Computed values

compound	space group	method	result	experiment
monoclinic N2S3Cl	#12	HSE	calculated E_g (direct) 1.70 eV	-
rhombohedral CaVO2 (calcium vanadium oxide)	#166	HSE	calculated E_g (direct) 3.33 eV	-
NbSeF2	Imma	r2SCAN+rVV10	calculated E_g (direct) 0.75 eV	-
zinc silicate-I	-	HSE	calculated E_g (direct) 4.78 eV; density 4.22 g/cc; signed distance to the hull of all other phases (positive above) -42 meV per atom	band gap = 5.4 eV (willemite), density = 4.17 g/cm³ (willemite, X-ray density from cell)
trigonal La7Ti4OsO21 (lanthanum titanium osmium oxide)	#158	r2SCAN+U	calculated E_g (direct) 1.43 eV	-
rhombohedral YAlB2O6	#148	HSE	calculated E_g (direct) 7.48 eV	-
SrZr2O5	Pna21	r²SCAN	calculated E_g (direct) 4.00 eV	-
1T-Sc2CCl2	-	HSE	calculated E_g (direct) 2.04 eV	-
monoclinic AgAsSe3	#5	r2SCAN+rVV10	calculated E_g (direct) 0.94 eV	-
orthorhombic Sr2IrO5 (strontium iridium oxide)	#62	HSE	calculated E_g (direct) 2.01 eV	-
triclinic Cu3InO3 (copper indium oxide)	#2	r2SCAN+rVV10	calculated E_g (direct) 0.52 eV	-
tetragonal Cu2SiO4	#121	r2SCAN+U	calculated E_g (direct) 1.99 eV	-